Q: What does PBE give for willemite-II silicon nitride (remark: doubtful)?
A: The enthalpy of formation is -1.00 eV/atom.
Experiment gives Si3N4 (β, P63) a formation enthalpy of -827.8 kJ/mol.

Task: estimate the PBEsol result for B1 beryllium sulphide.
Answer: enthalpy of formation -0.62 eV/atom
In the lab, BeS (zincblende, F-43m) shows a formation enthalpy of -56 kcal/mol, or -1.21 eV/atom (298.15 K, solution calorimetry).

Q: What does PBE give for Sr2Ag2AsBi (P-6m2)?
A: The enthalpy of formation is -0.67 eV/atom.

Task: estimate the SevenNet-l3i5 (machine-learned potential) result for alpha-cadmium sulphate (Pmn21).
Answer: enthalpy of formation -1.36 eV/atom
In the lab, it shows a formation enthalpy of -926.17 kJ/mol (298 K).

Q: What does MACE-MPA-0 (machine-learned potential) give for CaMg4Y (F-43m)?
A: The enthalpy of formation is -0.08 eV/atom.

Task: estimate the vdW-DF-C09 result for CeMg2Si2-type BaPd2As2.
Answer: enthalpy of formation -0.78 eV/atom

Task: estimate the AM05 result for TaNb3C4 (Pmm2) (remark: doubtful: it includes the strain energy of another functional's geometry).
Answer: enthalpy of formation -0.40 eV/atom

Task: estimate the r2SCAN result for Mo2F5 (C2/c) (remark: not the ground state; doubtful: it includes the strain energy of another functional's geometry).
Answer: enthalpy of formation -2.23 eV/atom

Task: estimate the PET-OMat-S (machine-learned potential) result for PtTl4 (Im-3m).
Answer: enthalpy of formation 0.10 eV/atom

Q: What does MACE-MPA-0 (machine-learned potential) give for VNbN2 (P-6m2)?
A: The enthalpy of formation is -0.93 eV/atom.

Task: estimate the PBE result for ZrBrCl (P4/nmm).
Answer: enthalpy of formation -0.85 eV/atom

Task: estimate the rVV10 result for Sn3ZnO4 (P4mm).
Answer: enthalpy of formation -1.35 eV/atom

Q: What does PET-OMat-S (machine-learned potential) give for InBSb2 (P3m1)?
A: The enthalpy of formation is 0.42 eV/atom.

Task: estimate the PBEsol result for monoclinic hafnia (P21/c).
Answer: enthalpy of formation -3.65 eV/atom
When it is measured, the formation enthalpy is -1144.7 kJ/mol, or -3.9547 eV/atom (monoclinic, 298 K).

Q: What does vdW-DF2 give for Pb2ZrSnO6 (Cm)?
A: The enthalpy of formation is -2.16 eV/atom.

Task: estimate the PBE result for Co2HfGa2 (I4/mmm).
Answer: enthalpy of formation -0.25 eV/atom

Task: estimate the vdW-DF result for YInGa2O6 (P-3m1).
Answer: enthalpy of formation -2.33 eV/atom

Q: What does SevenNet-l3i5 (machine-learned potential) give for RbKCd2F6 (P4/mmm)?
A: The enthalpy of formation is -2.49 eV/atom.

Q: What does PBEsol give for MgZn3O4 (Pm) (remark: doubtful: it includes the strain energy of another functional's geometry)?
A: The enthalpy of formation is -1.76 eV/atom.

Q: What does PET-MAD-S 1.6 (machine-learned potential) give for InAsS2 (P-6m2)?
A: The enthalpy of formation is 0.04 eV/atom.

Q: What does PBE give for BaIn2HfO6 (P4/mmm) (remark: doubtful: it includes the strain energy of another functional's geometry)?
A: The enthalpy of formation is -1.70 eV/atom.

Task: estimate the PBE result for Sc5Al2N7 (R-3m).
Answer: enthalpy of formation -1.66 eV/atom

Q: What does SevenNet-l3i5+D3(BJ) (machine-learned potential) give for In4TeSe2S (P3m1)?
A: The enthalpy of formation is -0.45 eV/atom.

Task: estimate the PET-MAD-S 1.6 (machine-learned potential) result for TiTaNbN3 (C2/m).
Answer: enthalpy of formation -1.42 eV/atom